Computed values

When a Si atom (bonded to 4 O at 1.58 to 1.69 Å; 2.7 Å from the defect's centre; 1.0 Å into the amorphous SiO2 from the interface) at an O vacancy with added H (charge +1; 0.4 Å into the orthorhombic Hf0.5Zr0.5O2 from the interface) in a stack of (100)-oriented orthorhombic Hf₀.₅Zr₀.₅O₂ on amorphous SiO₂ is calculated with HSE06 (remark: one small model of the interface; the alloy is an ordered stand-in; includes a wider rearrangement of the stack), the q_Si (IAO, ground state) is 1.77 e. We ran HSE06 on a Si atom (bonded to 3 Si at 2.35 to 2.37 Å and 1 Ge at 2.40 Å; 2.4 Å from the defect's centre; 7.6 Å into the Si0.75Ge0.25 from the other interface) at interstitial H (charge -1; 7.7 Å into the Si0.75Ge0.25 from the interface) in a stack of strained Si pseudomorphic on Si₀.₇₅Ge₀.₂₅(001) (remark: one small model of the interface) and found that its q_Si (IAO, ground state) is 0.05 e. When a Si atom (bonded to 4 O at 1.58 to 1.78 Å; 2.8 Å from the defect's centre; 5.4 Å into the amorphous SiO2 from the interface) at an O vacancy (charge +2; 5.7 Å into the amorphous SiO2 from the interface) in a stack of amorphous InGaZnO₄ with an amorphous SiO₂ overlayer (model #2) is calculated with HSE06 (remark: one small model of the interface; atoms move off their sites), the q_Si (IAO, ground state) is 1.86 e. When a Si atom (bonded to 4 C at 1.85 to 1.90 Å; 3.6 Å from the defect's centre; 5.8 Å into the 4H-SiC from the interface at the Si face (0001) of 4H-SiC) at interstitial H (charge -1; 7.0 Å into the 4H-SiC from the interface at the C face (000-1) of 4H-SiC) in a stack of SiO₂ on the {0001} faces of 4H-SiC (structural model 3) is calculated with HSE06 (remark: one small model of the interface), the q_Si (IAO, ground state) is 1.06 e. When a Si atom (bonded to 1 O at 1.68 Å and 3 Si at 2.39 to 2.49 Å; 1.3 Å from the defect's centre; 0.3 Å into the Si from the Si/SiO2 interface at the channel's upper face) at an O vacancy (charge 0; 0.1 Å into the amorphous SiO2 from the Si/SiO2 interface at the channel's upper face) in a stack of Hf₀.₅Zr₀.₅O₂/SiO₂/Si(001) is calculated with HSE06 (remark: one small model of the interface), the q_Si (IAO, ground state) is 0.56 e. When an added Si atom (bonded to 4 O at 1.62 to 1.66 Å; 3.0 Å into the amorphous InGa3Zn2O8 from the interface) at Si on Ga's site with added H (charge +2; 1.8 Å into the amorphous InGa3Zn2O8 from the interface) in a stack of HfO₂ on InGa₃Zn₂O₈ (both amorphous) is calculated with HSE06 (remark: one small model of the interface; includes a wider rearrangement of the stack), the q_Si (IAO, ground state) is 1.71 e. We ran HSE06 on a Si atom (bonded to 1 O at 1.63 Å, 1 F at 1.77 Å and 2 Si at 2.32 Å; bonded to the added F; 1.1 Å into the Si from the interface) at a regular Si-Si bond with added F (charge +1; 0.2 Å into the amorphous SiO2 from the interface) in a stack of SiO₂/Si(001) (remark: one small model of the interface) and found that its q_Si (IAO, ground state) is 0.98 e. When a Si atom (bonded to 3 O at 1.62 to 1.64 Å and 1 Si at 2.37 Å; 1.4 Å from the defect's centre; 3.5 Å into the amorphous SiO2 from the interface at the Ga face (0001) of GaN) at an O vacancy (charge 0; 2.5 Å into the amorphous SiO2 from the interface at the Ga face (0001) of GaN) in a stack of SiO₂/GaN stack with interfaces on the polar GaN faces is calculated with HSE06 (remark: one small model of the interface), the q_Si (IAO, ground state) is 1.39 e.